Formula & Space group & Case & Method & Remark & Most positive thermodynamically stable charge state [e] & Lowest thermodynamically stable charge state [e] \\
\hline
Al7 B1 N8 & Cm, monoclinic & carbon dopant on a boron site, ordered alloy & DFT-HSE06 & this method missed its lab check & 1 & -1 \\
anatase titanium(IV) oxide & - & niobium dopant on a titanium site & r2SCAN with HSE06 band edges & a further charge may be stable; this method missed its lab check & 1 & 0.00 \\